First-principles data

We ran HSE06 on a P-on-N substitution (PN) (site 2 of 4) in trigonal Ti2W5C3N4 in P3m1, trigonal (25% P-doped) and found that its density of states within about 0.4 eV of the Fermi energy is 0.275 states/eV per atom. When a neutral vacant Si site (VSi) in trigonal MgLaNi2Si2 in P-3m1, trigonal (24-atom host supercell, chemical potentials taken from the elemental phases) is calculated with PBEsol, the formation enthalpy is 2.21 eV. When the (001) surface of Ti5C4O in Immm (7.6 Å film) is calculated with HSEsol (remark: doubtful: it includes the strain energy of another functional's geometry), the γ_surf is 3.87 J m-2. When tetragonal Rh2Ni2AsP in P4mm, tetragonal is calculated with HSEsol, the atomic volume is 11.9 A^3/atom. We ran mBEEF on the (100) facet of tetragonal NpPd2Ge2 in I4/mmm, tetragonal (6.2 Å thick layer) (remark: doubtful: it includes the strain energy of another functional's geometry) and found that its γ_surf is 1.26 J m-2. When orthorhombic Au4InSb3 in Cmmm, orthorhombic is calculated with r²SCAN, the atomic volume is 23.0 A^3/atom. We ran r²SCAN+rVV10 on the (010) facet of monoclinic Ag2SiSe3 in P21/c, monoclinic (3.4 Å thick layer) and found that its computed band gap is 2.12 eV. When a neutral vacant O site (Va_O) (2-fold site) in trigonal K2BaMnV2O8 in P-3m1, trigonal (28-atom host supercell, chemical potentials taken from the elemental phases) is calculated with vdW-DF (remark: doubtful: it includes the strain energy of another functional's geometry), the formation enthalpy is 5.57 eV. When a P-on-Li substitution (PLi) in rhombohedral LiLa2FeO6 in R-3, rhombohedral (on 1 of 4 sublattice sites) is calculated with HSE06 (remark: not the ground state), the computed E_gap (HOMO-LUMO) is 2.471 eV, the total spin moment per cell is 14 μ_B and the maximum site-projected spin moment is 3.436 μ_B. We ran r²SCAN+D3(BJ) on a nanosheet of orthorhombic MoReSe4 in Pmmn, orthorhombic (N = 2 layers) and found that its work function Φ is 4.31 eV. We ran r²SCAN+rVV10+SOC on the (110) surface of La2InGa in P4/mmm (5.4 Å film) and found that its work function Φ is 2.90 eV. When the (11-20) surface of Sc4InSnC2 in P-6m2 (6.6 Å film) is calculated with SevenNet-0 (machine-learned potential), the γ_surf is 1.15 J m-2. We ran HSEsol on the (010) facet of monoclinic PbHfO3 in P21/m, monoclinic (10.3 Å thick layer) and found that its E_vac − E_VBM is 5.79 eV. We ran HSE06 on a Ti-on-Y substitution (TiY) (site 2 of 2) in monoclinic Y2ZnO4 in C2/m, monoclinic (on 1 of 8 sublattice sites) and found that its computed largest energy gap near the Fermi level is 2.238 eV, its computed E_gap (HOMO-LUMO) is 1.145 eV, its total spin moment per cell is 1 μ_B and its maximum site-projected spin moment is 0.071 μ_B. We ran r²SCAN on tetragonal V4CrFe3 in P4/mmm, tetragonal (remark: doubtful) and found that its lattice parameter a is 2.945 Å and its lattice parameter c is 11.83 Å. When MnFeGa in I4mm is calculated with PBEsol+DMFT, the largest persistent d-electron local moment in the paramagnet is 0.726 μ_B, the max. instantaneous d moment is 2.169 μ_B and the effective mass enhancement is 1.891.